First-principles data

Formula & Case & Functional & Remark & Transition level above valence band of In0.5Ga0.5As (0/-1) [eV] \\
\hline
an As dangling bond (backed by one As, one Ga and one In) with added H near the interface of Al2O3 on As-terminated In0.5Ga0.5As(001) & 0.9 Å into the In0.5Ga0.5As from interface 1, the upper As-terminated (001) face of In0.5Ga0.5As against Al2O3 & HISS & one site in one model; one charge is only metastable; a lower structure may be missing; the defect moves or rebonds away from this site; the same calculation in HSE06 missed its lab check & 1.34 \\